Calculated properties

Task: estimate the r2SCAN+U+rVV10 result for Tl3In3VBr8 (R-3m).
Answer: absolute local spin moment on V including SOC 2.62 Bohr magnetons

Task: estimate the r2SCAN result for Au5In3 (Cmmm).
Answer: Re(ε) at 633 nm -22 and imaginary permittivity ε″ at 633 nm 16

Q: What does HSE06 give for NaLi2ScBr6 (C2)?
A: The calculated E_gap is 4.60 eV.

Task: estimate the r2SCAN result for Ca2NiGa3 (Cm).
Answer: number of 3d electrons per nickel atom in filled states 9.0, centroid of the occupied Ni 3d PDOS (E_F = 0) -1.58 eV, number of 4s electrons per gallium atom in filled states 1.3, centroid of the occupied Ga 4s PDOS (E_F = 0) -6.25 eV, number of 4p electrons per gallium atom in filled states 2.6 and centroid of the occupied Ga 4p PDOS (E_F = 0) -2.46 eV

Q: What does r2SCAN give for Hf6PdSn (Pm-3)?
A: The V/N is 20.7 Å³ per atom.

Q: What does r2SCAN give for ScZr2Rh5 (Pbam)?
A: The minimum scandium–rhodium bond distance d_min is 2.63 Å and the minimum zirconium–rhodium bond distance d_min is 2.68 Å.

Q: What does r2SCAN+rVV10 give for C12H10N10Zn (P-1)?
A: The minimum carbon–hydrogen bond distance d_min is 1.07 Å, the shortest N–N bond length is 1.15 Å, the minimum carbon–nitrogen bond distance d_min is 1.32 Å, the shortest C–C bond length is 1.36 Å and the minimum zinc–nitrogen bond distance d_min is 1.95 Å.

Task: estimate the r2SCAN result for SmTbEr2N4 (P2/m).
Answer: m_e* 0.18 m0

Q: What does r2SCAN give for NdTmS3 (P21/m)?
A: The modulus of rigidity (G) is 41.6 GPa, the Young's modulus is 107 GPa, the Poisson coefficient is 0.29, the mass per unit volume is 5.99 g/cm3, the inverse volume compressibility is 83.2 GPa and the A^U is 0.16.

Q: What does r2SCAN give for SrScZn17 (R3m)?
A: The magnitude of C_Q(Sc) is 2.21 MHz and the highest pure quadrupole resonance frequency of scandium is 0.473 MHz.

Q: What does r2SCAN give for Ba12SrAg6 (Im-3)?
A: The V/N is 48.3 Å³ per atom.

Q: What does r2SCAN+rVV10 give for Pt2TeSe3 (C2/m)?
A: The number of 5d electrons per platinum atom in filled states is 8.5, the VBM-referenced center of mass of the occupied Pt 5d partial DOS is -4.25 eV, the number of 5s electrons per tellurium atom in filled states is 1.9, the VBM-referenced center of mass of the occupied Te 5s partial DOS is -11.79 eV, the number of 5p electrons per tellurium atom in filled states is 4.0 and the VBM-referenced center of mass of the occupied Te 5p partial DOS is -3.54 eV.

Task: estimate the r2SCAN result for Fe6RhIr (P4/mmm).
Answer: shortest Fe–Fe bond length 2.54 Å, minimum iron–rhodium bond distance d_min 2.54 Å and minimum iron–iridium bond distance d_min 2.55 Å

Q: What does r2SCAN give for Mg3AgZn (Cmcm)?
A: The number of 4d electrons per silver atom in filled states is 9.9, the centroid of the occupied Ag 4d PDOS (E_F = 0) is -5.56 eV, the number of 3d electrons per zinc atom in filled states is 10 and the centroid of the occupied Zn 3d PDOS (E_F = 0) is -7.70 eV.

Q: What does r2SCAN+U give for Ba2YCrO6 (Fm-3m)?
A: The heat of formation is -2.93 eV/atom.

Q: What does r2SCAN give for Ni3Cu2 (R-3m)?
A: The heat of formation is 0.04 eV/atom.

Q: What does r2SCAN+U give for CsFe2P6O18 (C2/m)?
A: The net magnetic moment μ is 0.00 μB/atom.

Q: What does r2SCAN give for hafnium silicon selenide (P4/nmm)?
A: The incompressibility is 50 GPa.

Q: What does r2SCAN give for Ca4Pd3Au (Pmm2)?
A: The imaginary part of the interband dielectric function at 3 eV is 7.1 and the imaginary part of the interband dielectric function at 5 eV is 4.4.

Task: estimate the r2SCAN result for CsCuAlF6 (Pnma).
Answer: elastic modulus c44 1.6 GPa, elastic modulus c55 25.9 GPa and elastic modulus c66 15.2 GPa

Task: estimate the r2SCAN+U result for Li4FeRuO6 (C2).
Answer: dE_g/dP -13.0 meV/GPa, calculated slope of E_g versus the natural logarithm of volume 1.39 eV, calculated rate of change of the minimum vertical gap with the natural logarithm of volume 1.40 eV, log-log slope of magnetic moment versus volume 0.14 and inverse volume compressibility 107 GPa

Q: What does r2SCAN give for K2(H3PO4)(SeO4) (Pc)?
A: The V/N is 13.3 Å³ per atom.

Q: What does HSE06 give for ReO3Cl (P21/c)?
A: The calculated minimum direct energy gap is 5.16 eV, the calculated SOC-corrected band gap is 5.02 eV and the calculated minimum vertical band gap in the presence of SOC is 5.08 eV.

Task: estimate the r2SCAN result for Sc5IrGa2 (I4/mcm).
Answer: Fermi-level density of states g(E_F) in the presence of SOC 0.60 per eV per atom